Calculated properties

According to RPBE at r2SCAN's lattice, the (Si_Y–Ge_Y) defect complex in C-type Y2O3 (charge -2, C1 symmetry, local vibrational mode: the highest of 3, mainly a stretch of O-Si) (remark: its lab check passed, but had no case like this) has a harm. freq. of 826 cm^-1.
According to harmonic transition-state theory on rev-vdW-DF2, the reaction CoCp2* → Co(cyclo[CCHCHCHCH])(Cp)* + H* on Co/Si-terminated CoSi(100) precovered with 2.6 N(CH3)2 per nm² (1.56 nm² cell) (remark: this method missed its lab check on clean surfaces' barriers; may be too fast, as any rise to the separated fragments isn't counted) has a base-10 logarithm of the forward reaction rate constant in s⁻¹ at 200 °C of 10.0, a base-10 logarithm of the forward reaction rate constant in s⁻¹ at 300 °C of 10.5 and a base-10 logarithm of the forward reaction rate constant in s⁻¹ at 400 °C of 10.8.
According to DFT (PBEsol), Ti diffusion along the Σ11 (113)[1-10] symmetric tilt grain boundary in bcc Mo (remark: the same calculation in r2SCAN missed its lab check) has a titanium interstitial or interstitialcy migration barrier in the [1-10] direction of 1.29 eV and a titanium interstitial or interstitialcy migration barrier in the [33-2] direction of 1.53 eV.
At the PW6B95-D3(BJ)//ωB97X-D3(BJ) level, the gas-phase ligand exchange Ta((CH3)3CN)(N(CH3)2)3 + BH3 → TaH((CH3)3CN)(N(CH3)2)2 + BH2N(CH3)2 (remark: not checked against measurements) shows an enthalpy change from reactants to products at 298 K of -78.5 kJ mol⁻¹.